PBEsol ΔSCF on r2SCAN+rVV10 geometries gives a surface Ti atom (bonded to 5 N, and to N of the adsorbate; 0.1 Å below the adsorbate-free surface's top heavy atom; one of 2 alike) beside reacted NF3 (split into N (on N and Ti) and 3 × F (on Ti)) on clean TiN(100) slab (coverage 0.86 per nm²) (remark: its lab check passed, but had no case like this; other products may be lower) a core-level Ti 2p3/2 binding-energy shift (relative to the substrate's own line) of 0.09 eV. PBEsol ΔSCF on r2SCAN+rVV10 geometries predicts that a surface Ti atom (bonded to 8 Si, and to Cl of the adsorbate; 0.1 Å above the adsorbate-free surface's top heavy atom; one of 3 alike) beside intact adsorbed BCl3 on pristine C54 TiSi2(001) (coverage 0.64 per nm²) (remark: its lab check passed, but had no case like this; the thin slab distorts; the surface is metastable, as it has a lower form) has a core-level Ti 2p3/2 binding-energy shift (relative to the substrate's own line) of 0.61 eV. PBEsol ΔSCF on r2SCAN+rVV10 geometries predicts that a Ti atom (in C8H25N4Ti, which has no bond to the surface; bonded to 4 N) of reacted Ti(NMe2)4 (turned into C8H25N4Ti (with H from the slab, with no bond to the surface)) on Ru(0001), with a full layer of H in fcc hollows (coverage 0.99 per nm²) (remark: not checked against measurements; other products may be lower; a charge-transfer final state, so the main line may lie higher; less sure for a transition metal in a compound) has a core-level Ti 2p3/2 binding-energy shift (relative to Ti bonded to 4 N in gaseous Ti(NMe2)4, after adding the adsorbate-free surface's work function) of 0.18 eV. PBEsol ΔSCF on r2SCAN+rVV10 geometries predicts that a surface Ti atom (bonded to 5 O, and to N of the adsorbate; 1.5 Å below the adsorbate-free surface's top heavy atom) beside intact adsorbed SiMe3(NMe2) on TiO2(001) (anatase, hydroxylated, terminal OH at 4.7 nm⁻²) (coverage 0.78 per nm²) (remark: its lab check passed, but had no case like this; the real surface's full reconstruction is left out; at best metastable, as a reacted form is lower; less sure for a transition metal in a compound) has a core-level Ti 2p3/2 binding-energy shift (relative to the substrate's own line) of -0.15 eV. PBEsol ΔSCF on r2SCAN+rVV10 geometries predicts that a Ti atom (bonded to 4 Cl, and to Ru of the surface) of intact adsorbed TiCl4 on bare RuAl(110) (coverage 1.00 per nm²) (remark: not checked against measurements; partly dissociated, with a bond stretched by over 18%; at best metastable, as a reacted form is lower; less sure for a transition metal in a compound) has a core-level Ti 2p3/2 binding-energy shift (relative to Ti bonded to 4 Cl in gaseous TiCl4, after adding the adsorbate-free surface's work function) of -5.11 eV. r2SCAN ΔSCF on r2SCAN+rVV10 geometries gives a Ti atom (in Cl2Ti; bonded to 2 Cl, and to 4 Mo of the surface) of reacted TiCl4 (split into Cl2Ti (on Mo) and 2 × Cl (on Mo)) on bare Mo(110) slab (coverage 0.89 per nm²) (remark: not checked against measurements; other products may be lower; less sure for a transition metal in a compound) a core-level Ti 2p3/2 binding-energy shift (relative to Ti bonded to 4 Cl in gaseous TiCl4, after adding the adsorbate-free surface's work function) of -6.15 eV, an initial-state part of the Ti 2p3/2 shift (relative to Ti bonded to 4 Cl in gaseous TiCl4, after adding the adsorbate-free surface's work function) of -2.47 eV and a final-state (screening) part of the Ti 2p3/2 shift (relative to Ti bonded to 4 Cl in gaseous TiCl4, after adding the adsorbate-free surface's work function) of -3.68 eV. RPBE ΔSCF on r2SCAN+rVV10 geometries gives a Ti atom (bonded to 4 Br) of gaseous titanium tetrabromide (TiBr4) (isolated molecule) (remark: less sure for a transition metal in a compound) a core-level Ti 2p3/2 binding-energy shift (relative to Ti bonded to 4 Cl in gaseous TiCl4) of -0.86 eV. PBEsol ΔSCF on r2SCAN+rVV10 geometries predicts that a Ti atom (in C12H33N4Ti; bonded to 4 N, and to O of the surface) of reacted Ti(NEtMe)4 (turned into C12H33N4Ti (with H from the slab, on O)) on α-cristobalite SiO2(101) slab with single (Q3) silanols at a coverage of 4.9 nm⁻² (coverage 0.61 per nm²) (remark: not checked against measurements; other products may be lower; less sure for a transition metal in a compound) has a core-level Ti 2p3/2 binding-energy shift (relative to Ti bonded to 4 N in gaseous Ti(NEtMe)4) of 0.89 eV. r2SCAN ΔSCF on r2SCAN+rVV10 geometries predicts that a Ti atom (bonded to 4 N, and to 2 Si of the surface) of intact adsorbed Ti(NMe2)4 on bare Si(100), with buckled dimers (p(2×2)) (coverage 0.85 per nm²) (remark: not checked against measurements; partly dissociated, with a bond stretched by over 18%; less sure, as electrons probably drifted into a level that the hole pulls down; less sure for a transition metal in a compound) has a core-level Ti 2p3/2 binding-energy shift (relative to Ti bonded to 4 N in gaseous Ti(NMe2)4) of 0.12 eV and a final-state (screening) part of the Ti 2p3/2 shift (relative to Ti bonded to 4 N in gaseous Ti(NMe2)4) of -2.76 eV. PBEsol ΔSCF on r2SCAN+rVV10 geometries predicts that a Ti atom (bonded to 4 I, and to 3 O of the surface) of intact adsorbed TiI4 on hydroxyl-covered (0001) face of alpha-Al2O3 bearing 15.3 bridged OH groups per square nanometre (coverage 0.73 per nm²) (remark: not checked against measurements; less sure, as electrons probably drifted into a level that the hole pulls down; less sure for a transition metal in a compound) has a core-level Ti 2p3/2 binding-energy shift (relative to Ti bonded to 4 I in gaseous titanium tetraiodide) of -1.84 eV.